reactant complex of the gas-phase protolysis Pt(CH3)2(cod) + CH3CH(CH3)OH → Pt(CH3CH(CH3)O)(CH3)(cod) + CH4, singlet; cod: 1,5-cyclooctadiene by ωB97X-D3(BJ) => Pt-C distance (bond that the reaction breaks) 2.06 Å, Pt-C Mayer bond order (bond that the reaction breaks) 0.99, H-O distance (bond that the reaction breaks) 0.97 Å, H-O Mayer bond order (bond that the reaction breaks) 0.87, Pt-O distance (bond that the reaction forms) 3.40 Å, Pt-O Mayer bond order (bond that the reaction forms) 0.07
transition state of the gas-phase ligand exchange Pt(CH3)2(cod) + SiH3N(CH3)2 → Pt(N(CH3)2)(CH3)(cod) + SiH3CH3, singlet path; cod: 1,5-cyclooctadiene by ωB97X-D3(BJ) => Pt-C distance (breaking bond) 2.49 Å, Pt-C Mayer bond order (breaking bond) 0.38, Si-N distance (breaking bond) 1.87 Å, Si-N Mayer bond order (breaking bond) 0.71, Pt-N distance (forming bond) 2.21 Å, Pt-N Mayer bond order (forming bond) 0.32
reactant complex of the gas-phase protolysis Pt(CH3)2(cod) + HBr → Pt(CH3)(cod)Br + CH4, singlet; cod: 1,5-cyclooctadiene by ωB97X-D3(BJ) => Pt-C distance (bond that the reaction breaks) 2.06 Å, Pt-C Mayer bond order (bond that the reaction breaks) 0.98, H-Br distance (bond that the reaction breaks) 1.46 Å, H-Br Mayer bond order (bond that the reaction breaks) 0.80, Pt-Br distance (bond that the reaction forms) 3.61 Å, Pt-Br Mayer bond order (bond that the reaction forms) 0.12
transition state of the gas-phase silylation Pt(CH3)2(cod) + Si2Cl6 → Pt(SiCl3)(CH3)(cod) + SiCl3CH3, singlet path, step 2 of 2; cod: 1,5-cyclooctadiene by ωB97X-D3(BJ) => Pt-C distance (bond that the reaction breaks) 2.39 Å, Pt-C Mayer bond order (bond that the reaction breaks) 0.38, Si-Si distance (bond that the reaction breaks) 3.73 Å, Si-Si Mayer bond order (bond that the reaction breaks) 0.03, Pt-Si distance (bond that the reaction forms) 2.30 Å, Pt-Si Mayer bond order (bond that the reaction forms) 0.95